Computed values

diamond cubic elemental silicon, complex of a native silicon interstitial and substitutional germanium, charge +1, spin 1/2, about Cs symmetry, nucleus: Si with 4 Si at 2.35 to 2.37 Å, 4.47 Å from the atom with the most spin / hybrid DFT (HSE06) (remark: this charge is never the stable one; the isotropic part lacks core polarization) / ²⁹Si Fermi contact term -59.7 MHz / ²⁹Si anisotropic hyperfine parameter b (with A∥ = a + 2b) -2.28 MHz